Task: estimate the r2SCAN + SOC + Boltzmann transport with a constant mean free path result for LaMgGa (P-62m) (r2SCAN-relaxed structure) (remark: the same calculation in r2SCAN missed its lab check; so anisotropic that a polycrystal's value can lie far from the mean).
Answer: weak-field ordinary Hall coefficient at 295 K with the magnetic field along the a axis -108 ×10⁻¹⁰ m³/C, low-field ordinary Hall coefficient RH at 295 K for B ∥ c 105 ×10⁻¹⁰ m³/C and ordinary Hall coefficient R0 in the weak-field limit at 295 K, averaged over directions (negative for electron-like carriers) -37.0 ×10⁻¹⁰ m³/C

Q: What does HSE06 + Boltzmann transport with a constant mean free path give for Chevrel-phase AgMo6Se8 (r2SCAN-relaxed structure) (remark: the same calculation in r2SCAN missed its lab check)?
A: The weak-field ordinary Hall coefficient at 295 K with the magnetic field along the a axis is 5.67 ×10⁻¹⁰ m³/C, the low-field ordinary Hall coefficient RH at 295 K for B ∥ c is 1.18 ×10⁻¹⁰ m³/C and the ordinary Hall coefficient R0 in the weak-field limit at 295 K, averaged over directions (negative for electron-like carriers) is 4.17 ×10⁻¹⁰ m³/C.

Task: estimate the r2SCAN + Boltzmann transport with a constant relaxation time result for YCuSi (P63/mmc) (r2SCAN-relaxed structure) (remark: this method missed its lab check on Hall coefficients for a constant mean free path; the mean Hall coefficient's sign depends on the scattering that is assumed).
Answer: weak-field ordinary Hall coefficient at 295 K with the magnetic field along the a axis 9.43 ×10⁻¹⁰ m³/C, low-field ordinary Hall coefficient RH at 295 K for B ∥ c 22.7 ×10⁻¹⁰ m³/C and ordinary Hall coefficient R0 in the weak-field limit at 295 K, averaged over directions (negative for electron-like carriers) 13.9 ×10⁻¹⁰ m³/C

Q: What does r2SCAN + Boltzmann transport with a constant mean free path give for Zr2Al3 (Fdd2) (r2SCAN-relaxed structure, c < a < b) (remark: this method missed its lab check; so anisotropic that a polycrystal's value can lie far from the mean)?
A: The weak-field ordinary Hall coefficient at 295 K with the magnetic field along the a axis is 4.72 ×10⁻¹⁰ m³/C, the normal Hall coefficient at 295 K (low field along b, negative for n-type conduction) is 2.55 ×10⁻¹⁰ m³/C, the low-field ordinary Hall coefficient RH at 295 K for B ∥ c is 6.70 ×10⁻¹⁰ m³/C and the ordinary Hall coefficient R0 in the weak-field limit at 295 K, averaged over directions (negative for electron-like carriers) is 4.66 ×10⁻¹⁰ m³/C.

Task: estimate the PBEsol + Boltzmann transport with a constant mean free path result for HfCuSiAs (P4/nmm) (r2SCAN-relaxed structure) (remark: the same calculation in r2SCAN missed its lab check; a component's sign depends on the scattering that is assumed; so anisotropic that a polycrystal's value can lie far from the mean).
Answer: weak-field ordinary Hall coefficient at 295 K with the magnetic field along the a axis -9.41 ×10⁻¹⁰ m³/C, low-field ordinary Hall coefficient RH at 295 K for B ∥ c -0.993 ×10⁻¹⁰ m³/C and ordinary Hall coefficient R0 in the weak-field limit at 295 K, averaged over directions (negative for electron-like carriers) -6.60 ×10⁻¹⁰ m³/C

Task: estimate the HSE06 + Boltzmann transport with a constant mean free path result for LiYCu2P2 (P-3m1) (r2SCAN structure) (remark: the same calculation in r2SCAN missed its lab check; its Fermi surface is small, so slight doping could change this greatly).
Answer: weak-field ordinary Hall coefficient at 295 K with the magnetic field along the a axis -86.3 ×10⁻¹⁰ m³/C, low-field ordinary Hall coefficient RH at 295 K for B ∥ c 52.0 ×10⁻¹⁰ m³/C and ordinary Hall coefficient R0 in the weak-field limit at 295 K, averaged over directions (negative for electron-like carriers) -40.2 ×10⁻¹⁰ m³/C

Task: estimate the HSE06 + Boltzmann transport with a constant relaxation time result for HfIr3B4 (P63/m) (r2SCAN-relaxed structure) (remark: the same calculation in r2SCAN missed its lab check on Hall coefficients for a constant mean free path; so anisotropic that a polycrystal's value can lie far from the mean).
Answer: weak-field ordinary Hall coefficient at 295 K with the magnetic field along the a axis -6.52 ×10⁻¹⁰ m³/C, low-field ordinary Hall coefficient RH at 295 K for B ∥ c 1.86 ×10⁻¹⁰ m³/C and ordinary Hall coefficient R0 in the weak-field limit at 295 K, averaged over directions (negative for electron-like carriers) -3.73 ×10⁻¹⁰ m³/C

Task: estimate the PBEsol + Boltzmann transport with a constant mean free path result for YRu2P2 (I4/mmm) (r2SCAN-relaxed structure) (remark: the same calculation in r2SCAN missed its lab check).
Answer: weak-field ordinary Hall coefficient at 295 K with the magnetic field along the a axis 4.81 ×10⁻¹⁰ m³/C, low-field ordinary Hall coefficient RH at 295 K for B ∥ c 2.44 ×10⁻¹⁰ m³/C and ordinary Hall coefficient R0 in the weak-field limit at 295 K, averaged over directions (negative for electron-like carriers) 4.02 ×10⁻¹⁰ m³/C